Simulation summary

* MoO2F* → MoO2* + F* on Mo(110) precovered with 16.9 Si/nm², slab area 1.12 × 10⁻¹⁴ cm² per cell: harmonic transition-state theory on RPBE//rev-vdW-DF2 (remark: the barrier may be too high, as the path starts above the reactants' lowest state) base-10 logarithm of the per-site reverse rate constant in s⁻¹ at 300 °C and unit coverages 0.4
* formation of SiI* and iPr-amd* from SiIN(C(CH3)(NCH(CH3)2))(CH(CH3)2)* on the NiSi(111) surface terminated by Ni and Si atoms, iPr-amd: N,N'-diisopropylacetamidinate: harmonic transition-state theory on RPBE//rev-vdW-DF2 (remark: the saddle has no imaginary mode on a rigid slab; the saddle is mainly another motion than the bond's breaking) base-10 logarithm of the per-site reverse rate constant in s⁻¹ at 300 °C and unit coverages 1.2
* bond scission in Si3H8* giving SiH3SiH2* and SiH3* on C49-TiSi2(021) terminated by Si atoms (lattice constants a < c < b): harmonic transition-state theory on r2SCAN+rVV10//rev-vdW-DF2 (remark: the same calculation in rev-vdW-DF2 missed its lab check on barriers; further bonds break past the saddle) base-10 logarithm of the per-site reverse rate constant in s⁻¹ at 300 °C and unit coverages 1.9, common logarithm of the reaction probability per molecule striking the surface from the gas at 300 °C 0.0
* BH2OC(CF3)(CHC(CF3)(O))_ad → hfac_ad + BH2_ad at the iridium (211) surface, hfac: hexafluoroacetylacetonate: harmonic transition-state theory on r2SCAN+rVV10//rev-vdW-DF2 (remark: the same calculation in rev-vdW-DF2 missed its lab check on barriers; a lower path, on which other bonds change too, may exist; the barrier may be far too high, as the path may not begin at the reactant's lowest pose; further bonds break past the saddle) base-10 logarithm of the per-site reverse rate constant in s⁻¹ at 300 °C and unit coverages 2.2, common logarithm of the reaction probability per molecule striking the surface from the gas at 300 °C 0.0
* Mo(NH2)Br2* → Mo(HBr)(NH)Br* on the Mo/N-terminated β-Mo2N(001) surface: harmonic transition-state theory on r2SCAN+rVV10//rev-vdW-DF2 (remark: the same calculation in rev-vdW-DF2 missed its lab check on barriers; the program warned about an electronic state; only an estimate, as no saddle converged) lg(k_rev/s⁻¹) at 300 °C 9.3
* CH3O* → CH3* + O* on the Sc/Si-terminated ScSi(010) surface (lattice constants c < a < b): harmonic transition-state theory on r2SCAN+rVV10//rev-vdW-DF2 (remark: the same calculation in rev-vdW-DF2 missed its lab check on barriers; the program warned about an electronic state) base-10 logarithm of the per-site reverse rate constant in s⁻¹ at 300 °C and unit coverages -8.3
* *WOCl3 → *WOCl2 + *Cl on t-WSi2(112) (tetragonal phase, Si-terminated): harmonic transition-state theory on optB88-vdW//rev-vdW-DF2 (remark: the same calculation in rev-vdW-DF2 missed its lab check on barriers) base-10 logarithm of the per-site reverse rate constant in s⁻¹ at 300 °C and unit coverages 4.7
* the reaction Si2H6* → SiH3SiH2* + H* on Ru(0001) precovered with 11.8 O per nm², 1.02 nm² cell: harmonic transition-state theory on RPBE//rev-vdW-DF2 base-10 logarithm of the per-site reverse rate constant in s⁻¹ at 300 °C and unit coverages 8.0
* the reaction NH2* → NH* + H* on Co/Si-terminated CoSi(100): harmonic transition-state theory on r2SCAN+rVV10//rev-vdW-DF2 (remark: the same calculation in rev-vdW-DF2 missed its lab check on barriers; the slab's lower magnetic state isn't used) base-10 logarithm of the per-site reverse rate constant in s⁻¹ at 300 °C and unit coverages 5.5
* surface step BHOC(CF3)(CHC(CF3)(O))* → BOC(CF3)(CHC(CF3)(O))* + H* on the Rh(111) surface: harmonic transition-state theory on RPBE//rev-vdW-DF2 base-10 logarithm of the per-site reverse rate constant in s⁻¹ at 300 °C and unit coverages 12.2
* elementary step CH3CN* + O* → CH2CN* + OH* on Cu(111): harmonic transition-state theory on r2SCAN+rVV10//rev-vdW-DF2 (remark: the same calculation in rev-vdW-DF2 missed its lab check on barriers) base-10 logarithm of the per-site reverse rate constant in s⁻¹ at 300 °C and unit coverages 9.5
* the reaction Hacac* → acac* + H* on Al-terminated θ-CuAl2(001), Hacac: acetylacetone (enol), acac: acetylacetonate: harmonic transition-state theory on rev-vdW-DF2 (remark: this method missed its lab check on barriers; the surface itself rearranges) base-10 logarithm of the per-site reverse rate constant in s⁻¹ at 300 °C and unit coverages 3.3